Computed values

YLuCu2C2 [Fmmm] | r2SCAN | E_form -0.32 eV atom⁻¹
tetragonal Ti3MoRu2(101) slab [P4/mmm, tetragonal], 11.6 Å thick film | PBEsol | surface energy 2.94 J m⁻²